Computed values

DFT (LDA) predicts that Ta3Nb3Ga2N2 [Cm] (remark: doubtful: it includes the strain energy of another functional's geometry) has a formation enthalpy of -0.85 eV/atom.